First-principles data

Sn4SbAs2 (I-42m) by r2SCAN -> unit-cell parameter a 5.842 Å, unit-cell parameter c 12.54 Å